HSE06+D3 gives As4Se4 (P21/c, #14) a calculated smallest valence-to-conduction band separation at the same k-point of 1.90 eV, a calculated band gap including spin-orbit coupling of 1.49 eV, a ρ of 5.23 g/cm³ and a decomposition energy ΔEd (compound minus competing phases) of 16 meV/atom. In experiments on it, the density is 4.811 g/cm³ (monoclinic). In experiments on As4Se4 (amorphous), the optical gap is 1.55 eV (298 K, glass; edge at 15% transmission, 0.178 cm thick (absorption about 8 cm-1), optical transmission). r2SCAN meta-GGA gives Ni3Si (I4/mmm, #139) a ΔHf of -0.39 eV/atom. Experiment gives Ni3Si (Pm-3m) a formation enthalpy of -0.386 eV/atom (298 K). r2SCAN+U predicts that CuV2O6 (P-1) (remark: the magnetic order is undecided) has a net magnetic moment μ of 0.11 μ_B/atom. r2SCAN meta-GGA predicts that Al72AsO72N23 (P3m1) has an atomic volume of 9.2 Å3/atom. r2SCAN meta-GGA gives Sc2Pd (Fd-3m, #227) an atomic volume of 20.1 Å3/atom. HSE06 hybrid DFT gives HoCrO4Br (C2/m, #12) (remark: 4f levels left out) a calculated Eg of 1.22 eV. an estimate of Ce³⁺'s light (r2SCAN+U ΔSCF and a learned potential's force constants, scaled to measurement) predicts that Ba2Mg(BO3)2 (R-3m) has an estimated Ce³⁺ 5d–4f photoluminescence (PL) energy of 3.67 eV. r2SCAN+U predicts that MoO3 (P-62m, #189) has a net magnetic moment μ of 0.00 μ_B/atom. r2SCAN meta-GGA gives Y16RhSi31 (Fmm2, #42) an incompressibility of 91 GPa. HSE06 hybrid DFT predicts that BaLa2O4 (Fd-3m, #227) has a ΔHf of -3.25 eV/atom. r2SCAN+rVV10 gives Dy3S2Cl5 (Pnma, #62) (remark: 4f moments left out) a net magnetic moment μ of 0.00 μ_B/atom. r2SCAN+rVV10 gives Bi4SeS5 (C2/m) a ΔHf of -0.35 eV/atom. r2SCAN+rVV10 gives ZnTi5N6 (C2/m, #12) a ΔHf of -1.69 eV/atom. r2SCAN+rVV10 predicts that Se (R-3, #148) has a net magnetic moment μ of 0.00 μ_B/atom. r2SCANh gives LaY17Bi6O36 (P1, #1) a calculated band gap including spin-orbit coupling of 3.37 eV, a ρ of 6.18 g/cm³ and a decomposition energy ΔEd (compound minus competing phases) of 103 meV/atom. r2SCAN meta-GGA gives Bi2SiO5 (Cmc21, #36) a position of the hole polaron level relative to the valence band edge of 1.16 eV and a self-trapping energy of the hole polaron of 0.32 eV. r2SCAN meta-GGA gives Ca4V2O9 (P-3c1, #165) a ρ of 3.61 g/cm³, a decomposition energy ΔEd (compound minus competing phases) of 125 meV/atom and an atomisation energy per atom of 5.86 eV/atom. HSE06 hybrid DFT gives Tm2MgTiO6 (P21/c, #14) (remark: 4f levels left out) a calculated Eg of 4.99 eV. r2SCAN meta-GGA gives Zr8N7 (C2/m, #12) (anion: N) a ΔE_rxn for hydrolytic decomposition yielding NH3 of -2.78 eV per H₂O. r2SCAN+rVV10 predicts that AgAu7 (Fm-3m) has an incompressibility of 161 GPa. r2SCAN+rVV10 predicts that Rb2LiScCl6 (Fm-3m, #225) has an incompressibility of 29 GPa. r2SCAN meta-GGA predicts that CaRhSn2 (170) (Cmcm, #63) has a surface energy per unit area of 0.82 J m⁻². HSE06 hybrid DFT predicts that TiNbGa (P63/mmc, #194) has a calculated Eg of 0.00 eV. r2SCAN meta-GGA predicts that Mn3FeP4 (Pm) has a ΔHf of -0.53 eV/atom.